Simulation summary

Within r2SCAN, LiCmMo₂O₈ (I4̄) is found to have a main component Vzz of the EFG tensor at Li of -0.033 ×10²¹ V/m², an asymmetry parameter of the electric field gradient at Li of 0.00, an abs(CQ) for Li of 0.032 MHz and a highest-frequency Li NQR line of 0.016 MHz. intermetallic ZrRhIrCu (Pmmm) was studied in r2SCAN, where its main component Vzz of the EFG tensor at Cu equals -2.34 ×10²¹ V/m², its asymmetry parameter of the electric field gradient at Cu equals 0.01, its abs(CQ) for Cu equals 12.4 MHz and its highest-frequency Cu NQR line equals 6.22 MHz.